tetragonal RbLaTe4 (rubidium lanthanum telluride) [P4/nbm]
functional: r²SCAN+rVV10 shifted to the HSE06 gap
RI at 589 nm (polarization ⊥ c): 4.53
index of refraction along c at a wavelength of 589 nm: 2.75

triclinic UH12C8O6 [P-1]
functional: r²SCAN+rVV10
stiffness matrix element C24: -59.0 GPa
stiffness matrix element C25: 1.0 GPa
stiffness matrix element C26: 1.9 GPa
stiffness matrix element C34: -65.5 GPa
stiffness matrix element C35: -1.4 GPa
stiffness matrix element C36: -0.7 GPa

orthorhombic intermetallic Mg3In2Al [Cmmm]
functional: DFT-r2SCAN
bulk modulus B: 51 GPa

tetragonal intermetallic Mn4Co3Ni [I4/mmm]
functional: DFT-r2SCAN
ε1 at 633 nm: 9.0
imaginary part of the dielectric function at 633 nm: 17

tetragonal K2TaNbO6 (potassium tantalum niobium oxide) [P4mm]
functional: r²SCAN shifted to the HSE06 gap
refractive index n (λ → ∞): 2.14
clamped-ion dielectric permittivity ε(∞): 4.59
n(589 nm): 2.22
double refraction at long wavelengths: 0.051
double refraction for 589 nm light: 0.070
Abbe coefficient: 20
observed: KTa0.5Nb0.5O3 (alloy): refractive index 2.275 (film, at 488 nm)

tetragonal Ti2CrNiIr2Ga2 [P-4m2]
functional: DFT-r2SCAN
theoretical fundamental gap including spin–orbit effects: 0.00 eV

monoclinic intermetallic Nd3Pd5Sn5 [C2/m], 119Sn Mössbauer parameters
functional: DFT-r2SCAN
mean IS (vs. CaSnO3 or SnO2): 1.81 mm/s

tetragonal La5Sb4S [I4/m]
functional: r²SCAN+rVV10
CIE 1976 lightness: 66
a* value: -1
yellowness (b*): -2
CIE 1976 a,b chroma: 2